Calculated properties

- Heusler Co2FeSn (space group #225): r²SCAN+SOC DOS within ~0.2 eV of EF 0.155 states/eV per atom, max. atomic spin moment ms 3.161 Bohr magnetons, largest single-atom μ_orb (magnitude) 0.049 Bohr magnetons
- TaWMo4 (space group #65), -3% biaxial strain parallel to (010): DFT-LDA DOS within ~0.2 eV of EF 0.487 states/eV per atom